Simulation summary

The reaction [C2H5O]* + Hf(NEtMe)4 → NEtMe* + [C2H5O]Hf(NEtMe)3 (Hf(NEtMe)4 = tetrakis(ethylmethylamido)hafnium) at a full inhibitor layer of ethanol (bound by EtOH + OH* → C2H5O* + H2O; 5.9 per nm²), less one molecule per cell, on amorphous HfO₂ with 6.7 OH/nm² (at a gas pressure of 10 Pa, in a 1.19 nm² simulation cell) was studied in transition-state theory on ωB97M-V//r2SCAN+rVV10 (remark: not checked against measurements; one patch of a glass that a learned potential made; the separated products may be too high; with estimated vibrations), where its Arrhenius activation energy of the gaseous product's desorption step, 250 °C equals 0.93 eV and its log10[k_des(product) (s⁻¹)] at 250 °C equals 10.5.